Computed values

Within r2SCAN meta-GGA, Al on Mo sites at the (211) twin boundary in C11b MoSi2 (one solute atom per 0.85 nm²) (remark: not checked against measurements) is found to have a solute binding energy at the most stable site relative to a substitutional site in bulk MoSi2, negative if bound of -1.33 eV.

Within r2SCAN meta-GGA, Mn substituting for Mo at the coincidence interface of tetragonal MoSi2(110) with Ti-terminated TiN(111) (substituting on the most compressed Mo site, one solute atom per 0.71 nm², matched at 4:9 surface cells, rotated by 0.1°, TiN strained by 0.9% and 0.6%) (remark: not checked against measurements; an idealized interface, with no sites tried inside the TiN) is found to have a bulk-to-segregation-site energy difference for the solute, substitutional in bulk MoSi2 as reference (negative = exothermic segregation) of -0.15 eV.

C-for-Si substitution at the commensurate tetragonal MoSi2(110)/β-Si3N4(0001) interface (substituting for Si on the interface plane, one solute atom per 0.53 nm², matched at 3:1 surface cells, rotated by 29.9°, Si3N4 strained by 3.1% and 2.8%) was studied in r2SCAN meta-GGA (remark: not checked against measurements; an idealized interface, with no sites tried inside the Si3N4; the solute relaxes over 1 Å off that site), where its bulk-to-segregation-site energy difference for the solute, substitutional in bulk MoSi2 as reference (negative = exothermic segregation) equals -1.42 eV.